Calculations on Ca<sub>3</sub>Ba<sub>3</sub>Se<sub>5</sub>S (Cm, monoclinic) with HSE06 yield an E<sub>form</sub> of -2.22 eV/atom.
With r2SCAN+SOC, we obtain for As<sub>2</sub>GaN<sub>3</sub> (P3m1, trigonal) an E<sub>form</sub> of 0.38 eV/atom.
With r²SCAN, we obtain for In<sub>3</sub>Co<sub>2</sub> (P-3m1, trigonal) an E<sub>form</sub> of 0.10 eV/atom.
With r²SCAN, we obtain for TiPtAl5 (P4/mmm) an E<sub>form</sub> of -0.60 eV/atom.
With r2SCAN+SOC, we obtain for A15 AuTi<sub>3</sub> an E<sub>form</sub> of -0.44 eV/atom.
With OFR2, we obtain for ordered WSi<sub>0.5</sub>Ge<sub>0.5</sub> (P2/m, monoclinic) an E<sub>form</sub> of 0.39 eV/atom.
Calculations on ordered AlP<sub>0.875</sub>As<sub>0.125</sub> (R3m, rhombohedral) with r²SCAN yield an E<sub>form</sub> of -0.73 eV/atom.
With LDA, we obtain for Ni<sub>2</sub>IrNbTa<sub>2</sub> (I4mm, tetragonal) an E<sub>form</sub> of -0.28 eV/atom.
With LDA, we obtain for Cd<sub>2</sub>B (P-3m1, trigonal) an E<sub>form</sub> of 0.28 eV/atom.
Calculations on Co<sub>5</sub>IrNb<sub>2</sub> (Amm2, orthorhombic) with rMS-RPBEl yield an E<sub>form</sub> of -0.24 eV/atom.
With rVV10, we obtain for AlGeTe3 (P-31m) an E<sub>form</sub> of -0.21 eV/atom.
With rVV10, we obtain for BiSeBr (P63mc) an E<sub>form</sub> of -0.69 eV/atom.
With rSCAN, we obtain for ordered Sr<sub>2</sub>Sb<sub>0.75</sub>As<sub>0.25</sub> (Amm2, orthorhombic) (remark: doubtful: it includes the strain energy of another functional's geometry) an E<sub>form</sub> of -1.02 eV/atom.
With r²SCAN, we obtain for ordered In<sub>0.8</sub>Al<sub>0.2</sub>As (Imm2, orthorhombic) an E<sub>form</sub> of -0.44 eV/atom.
Calculations on PdTi<sub>2</sub>Zr (P4/mmm, tetragonal) with HSE06 (remark: doubtful: it includes the strain energy of another functional's geometry) yield an E<sub>form</sub> of -0.28 eV/atom.
Calculations on CdCs<sub>2</sub>GeS<sub>4</sub> (I-4, tetragonal) with MACE-MPA-0 (machine-learned potential) yield an E<sub>form</sub> of -0.84 eV/atom.
With PET-OMat-S (machine-learned potential), we obtain for Mg6Ga2N (Fm-3m) an E<sub>form</sub> of -0.28 eV/atom.
Calculations on AlZrCN (R3m) with OFR2 yield an E<sub>form</sub> of -0.93 eV/atom.
With HSE06, we obtain for hexagonal zirconium monoxide (remark: doubtful: it includes the strain energy of another functional's geometry) an E<sub>form</sub> of -2.79 eV/atom.
Calculations on AuPd<sub>3</sub>Ca<sub>2</sub> (R-3m, rhombohedral) with AM05 yield an E<sub>form</sub> of -0.68 eV/atom.
Calculations on Pb<sub>2</sub>TiO<sub>6</sub> (P-31m, trigonal) with r2SCAN+rVV10 yield an E<sub>form</sub> of -1.66 eV/atom.
With r2SCAN+rVV10, we obtain for Co<sub>2</sub>MgP<sub>2</sub> (I4/mmm, tetragonal) an E<sub>form</sub> of -0.58 eV/atom.
Calculations on LuGa4N5 (I4/m) with PET-OMAD-S+D3(BJ) (machine-learned potential) yield an E<sub>form</sub> of -0.56 eV/atom.
With rev-vdW-DF2, we obtain for MoNi3Zn2 (P4/mmm) an E<sub>form</sub> of -0.19 eV/atom.
Calculations on AlZn<sub>2</sub>AgSr (Imm2, orthorhombic) with LDA yield an E<sub>form</sub> of -0.25 eV/atom.
With PBEsol, we obtain for SnMnBaSb (Cmcm, orthorhombic) an E<sub>form</sub> of -0.38 eV/atom.
With PBEsol, we obtain for InHg<sub>2</sub>CsSe<sub>4</sub> (I222, orthorhombic) an E<sub>form</sub> of -0.55 eV/atom.
With r2SCAN+D3(BJ), we obtain for Cu2SnGaP4 (I-4) an E<sub>form</sub> of -0.06 eV/atom.
With r2SCAN+SOC, we obtain for Hg2GeSnBi4 (I-4) an E<sub>form</sub> of 0.13 eV/atom.
Calculations on ordered Sr<sub>0.5</sub>Ca<sub>1.5</sub>Pt<sub>3</sub>Cu (R3m, rhombohedral) with r²SCAN yield an E<sub>form</sub> of -0.86 eV/atom.
With r2SCAN+D3(BJ)-ATM, we obtain for NbZrCN (P2<sub>1</sub>/m, monoclinic) an E<sub>form</sub> of -1.29 eV/atom.
With r2SCAN+SOC, we obtain for GaIn<sub>3</sub>N<sub>3</sub>Sb (Pmm2, orthorhombic) an E<sub>form</sub> of 0.03 eV/atom.